{"compound": "rhombohedral lithium strontium tantalum oxide (LiSr3TaO6)", "space_group": "No. 167", "system": "p-type carriers", "method": "r2SCAN+SOC", "thermopower at 600 K for a doping level of 1e+18 cm⁻³ [uV/K]": 807, "thermopower at 600 K for a doping level of 1e+19 cm⁻³ [uV/K]": 608, "thermopower at 600 K for a doping level of 1e+20 cm⁻³ [uV/K]": 410, "thermopower at 600 K for a doping level of 1e+21 cm⁻³ [uV/K]": 216}
{"compound": "AgInSiSe4", "space_group": "I-4", "method": "r2SCAN+rVV10", "max. phonon frequency [1/cm]": 446, "highest LO phonon frequency at Γ [1/cm]": 442, "average phonon frequency ⟨ω⟩ [1/cm]": 165, "first-moment Debye temperature [K]": 316, "widest phononic band gap [1/cm]": 121, "zero-point vibrational energy [meV per atom]": 30.6}
{"compound": "KNiCl3", "space_group": "P63cm", "method": "r2SCAN+U and HSE06", "largest longitudinal component of the piezoelectric stress tensor in any direction [C m⁻²]": 0.26, "maximum longitudinal piezoelectric strain constant [pC/N]": 5.1, "unsigned hydrostatic piezo coefficient d_h [pC/N]": 3.8, "highest longitudinal piezoelectric coefficient g [mV m/N]": 62.5, "k²_max (thickness-shear mode) [%]": 0.5, "maximum e_31,f of a clamped film [C m⁻²]": 0.03}
{"compound": "orthorhombic ScNbPt2Sn2 intermetallic", "space_group": "No. 31", "method": "HSE06+SOC", "intrinsic σ/τ at 600 K [×10¹⁸ per Ω m s]": 0.0014, "intrinsic σ/τ at 900 K [×10¹⁸ per Ω m s]": 0.041}
{"compound": "Sr2SnTe3", "space_group": "Immm", "method": "r2SCAN+SOC", "remark": "The undoped crystal's own electrons and holes change the coefficient by 10 μV/K or more up to 10¹⁸ per cm³ at 900 K, and the second set's often at heavier doping and lower temperature too. Those values hang on the gap, and on giving electrons and holes the same relaxation time. r2SCAN usually makes a gap too narrow. HSE06 gives these bands a gap of 1.56 eV", "intrinsic σ/τ at 900 K [×10¹⁸ per Ω m s]": 0.012}
{"compound": "WZ indium(III) phosphide", "method": "r2SCAN+rVV10 and r2SCAN", "k²_max (thickness-shear mode) [%]": 0.2, "maximum e_31,f of a clamped film [C m⁻²]": 0.12, "maximum thin-film energy harvesting figure of merit [GPa]": 0.1}
{"compound": "trigonal Ca2Pm3Tl4 intermetallic", "space_group": "No. 164", "system": "Ca 2p core-level photoemission, reference: calcium, in space group 225", "method": "DFT-r2SCAN", "Fermi-referenced E_B [eV]": 345.74, "core-electron binding energy shift (ΔCEBE) [eV]": -0.46, "core-level binding energy shift due to initial-state effects [eV]": -0.59, "screening correction to the initial-state core-level shift [eV]": 0.13}
{"compound": "CuV3O8", "space_group": "P-1", "method": "DFT-r2SCAN", "axial strain ε_a (%) at a volume strain of 1%": 0.04, "percentage b-axis strain at 1% volumetric strain": 0.40, "linear strain along c (%) per 1% increase in volume": 0.83}
{"compound": "tetragonal silver indium aluminum telluride (AgIn4AlTe8)", "space_group": "No. 111", "method": "r2SCAN+rVV10", "NN Al–Te separation [Å]": 2.65, "NN In–Te separation [Å]": 2.77, "NN Ag–Te separation [Å]": 2.78}
{"compound": "hexagonal CaBi4Si3O13", "space_group": "No. 173", "system": "calculated at 300 K", "method": "DFT-r2SCAN", "κ_ph [W/mK]": 1.0, "κ_lat without phonon-isotope scattering [W/mK]": 1.0, "lattice thermal conductivity at a grain size of 100 nm [W/mK]": 0.97, "lattice thermal diffusivity [mm²/s]": 0.44, "volumetric heat capacity at constant volume [MJ/(m³ K)]": 2.27, "anharmonic phonon linewidth as a percentage of phonon frequency (weighted by heat capacity)": 6.8}
{"compound": "tetragonal silver hafnium telluride (Ag4HfTe4)", "space_group": "No. 121", "method": "r2SCAN+rVV10 and r2SCAN", "frequency of the strongest Raman-active phonon [1/cm]": 174, "area percentage of the strongest Raman peak": 34, "differential Raman cross section per unit volume of the strongest line [×10⁻⁹ per cm per sr]": 4100, "total Raman scattering efficiency [×10⁻⁹ per cm per sr]": 12000, "⟨ε_∞⟩": 7.85}
{"compound": "tetragonal Cd3SiO5 (tricadmium silicate)", "space_group": "No. 129", "system": "negative charge carriers (e⁻)", "method": "r2SCAN+SOC", "thermopower at 600 K for a doping level of 1e+18 cm⁻³ [uV/K]": -421, "thermopower at 600 K for a doping level of 1e+19 cm⁻³ [uV/K]": -229, "thermopower at 600 K for a doping level of 1e+20 cm⁻³ [uV/K]": -79}
{"compound": "triclinic indium tin selenide (In2SnSe5)", "space_group": "No. 1", "method": "r2SCAN+rVV10", "remark": "without LO-TO splitting", "highest phonon wavenumber at q = 0 (without LO–TO splitting) [1/cm]": 258}
{"compound": "monoclinic Zn2Sn2Sb3P", "space_group": "No. 5", "system": "p-type carriers", "method": "HSE06+SOC", "thermopower at 900 K for a doping level of 1e+18 cm⁻³ [uV/K]": 128, "thermopower at 900 K for a doping level of 1e+19 cm⁻³ [uV/K]": 336, "thermopower at 900 K for a doping level of 1e+20 cm⁻³ [uV/K]": 185}
{"compound": "cubic zinc beryllium telluride (ZnBe3Te4)", "space_group": "No. 215", "system": "negative charge carriers (e⁻)", "method": "r2SCAN+SOC", "peak thermoelectric power factor per relaxation time at 300 K [×10¹⁰ W/(m K² s)]": 13, "peak thermoelectric power factor per relaxation time at 600 K [×10¹⁰ W/(m K² s)]": 41, "peak thermoelectric power factor per relaxation time at 900 K [×10¹⁰ W/(m K² s)]": 81}
{"compound": "chalcopyrite zinc tin arsenide", "space_group": "No. 122", "system": "Zn 2p core-level photoemission, reference: zinc, in space group 194", "method": "DFT-r2SCAN", "electron binding energy with the valence band edge E_v taken as zero [eV]": 1021.46, "core-electron binding energy shift (ΔCEBE) [eV]": -0.34, "core-level binding energy shift due to initial-state effects [eV]": -0.90, "screening correction to the initial-state core-level shift [eV]": 0.56}